Calculated properties

1. monoclinic GaPtLa2 (P21/m, #11), (100)-oriented surface, 17.1-Å-thick slab: r2SCAN+SOC (remark: doubtful: it includes the strain energy of another functional's geometry) surface energy 0.91 J/m2
2. tetragonal Pt3CaP (I4mm, #107), (100)-oriented surface, 4.0-Å-thick slab: HSE (remark: doubtful: it includes the strain energy of another functional's geometry) surface energy 1.13 J/m2
3. CoAsS (Pmn21), (010) surface, 18.1 Å film: vdW-DF2 (remark: doubtful: it includes the strain energy of another functional's geometry) surface energy 1.19 J/m2
4. orthorhombic Rh5Ti (Cmmm, #65), (100)-oriented surface, 7.6-Å-thick slab: BLYP (remark: doubtful: it includes the strain energy of another functional's geometry) surface energy 1.76 J/m2
5. TaMo2 (P4/mmm), (110) surface, 4.5 Å film: vdW-DF3-opt1 (remark: doubtful: it includes the strain energy of another functional's geometry) surface energy 3.08 J/m2
6. trigonal AuInSb2 (P3m1, #156), (11-20)-oriented surface, 8.6-Å-thick slab: PBEsol+D3(BJ) (remark: doubtful: it includes the strain energy of another functional's geometry) surface energy 0.43 J/m2
7. orthorhombic IrB (Pnma, #62), (010)-oriented surface, 7.7-Å-thick slab: HSEsol (remark: doubtful: it includes the strain energy of another functional's geometry) surface energy 2.63 J/m2
8. monoclinic Ga4NP2As (Cm, #8), (010)-oriented surface, 5.6-Å-thick slab: r2SCAN+D4 (remark: doubtful: it includes the strain energy of another functional's geometry) surface energy 0.98 J/m2
9. tetragonal GaIn4As5 (I-4, #82), (100)-oriented surface, 4.7-Å-thick slab: HISS (remark: doubtful: it includes the strain energy of another functional's geometry) surface energy 1.09 J/m2
10. Zr2S (P-3m1), (11-20) surface, 10.6 Å film: PET-MAD-S 1.6 (machine-learned potential) surface energy 1.80 J/m2
11. orthorhombic Na2KP (Pmmn, #59), (100)-oriented surface, 9.8-Å-thick slab: HSE12 (remark: doubtful: it includes the strain energy of another functional's geometry) surface energy 0.45 J/m2
12. rhombohedral Sn2Ir3Ti2 (R3m, #160), (11-20)-oriented surface, 6.6-Å-thick slab: optB88-vdW (remark: doubtful: it includes the strain energy of another functional's geometry) surface energy 1.44 J/m2
13. monoclinic Zn2Au2Ni (C2/m, #12), (001)-oriented surface, 5.3-Å-thick slab: r²SCAN surface energy 0.81 J/m2
14. tetragonal AlPd2 (I4/mmm, #139), (100)-oriented surface, 13.2-Å-thick slab: r2SCAN+rVV10 surface energy 2.27 J/m2
15. tetragonal V2HfCaO8 (I-4m2, #119), (100)-oriented surface, 10.5-Å-thick slab: HSE surface energy 0.44 J/m2
16. Pt8Pd (I4/mmm), (110) surface, 11.7 Å film: GGA-PBEsol surface energy 2.25 J/m2
17. tetragonal Ir2LaMg4 (P42/mnm, #136), (100)-oriented surface, 8.4-Å-thick slab: HSE (remark: doubtful: it includes the strain energy of another functional's geometry) surface energy 1.31 J/m2
18. AuCoS2 (P63/mmc), (11-20) surface, 8.3 Å film: r2SCAN+rVV10 (remark: doubtful: it includes the strain energy of another functional's geometry) surface energy 1.10 J/m2
19. ThSi2 (P6/mmm), (10-11) surface, 10.7 Å film: r2SCAN+SOC surface energy 0.96 J/m2
20. rhombohedral IrF3 (R-3c, #167), (10-10)-oriented surface, 7.1-Å-thick slab: HSE (remark: doubtful: it includes the strain energy of another functional's geometry) surface energy 1.60 J/m2
21. Cs2MgSnTe4 (I-42m), (100) surface, 4.5 Å film: PET-MAD-S 1.6+D3(BJ) (machine-learned potential) surface energy 0.27 J/m2
22. Fe2IrRh6 (C2/m), (001) surface, 19.3 Å film: LDA (remark: doubtful: it includes the strain energy of another functional's geometry) surface energy 2.87 J/m2
23. tetragonal Cs3H2F (I4/mmm, #139), (100)-oriented surface, 8.7-Å-thick slab: HSEsol (remark: doubtful: it includes the strain energy of another functional's geometry) surface energy 0.22 J/m2
24. monoclinic Zn6Cu2Mn (C2/m, #12), (100)-oriented surface, 10.5-Å-thick slab: GGA-PBEsol (remark: not the ground state) surface energy 1.28 J/m2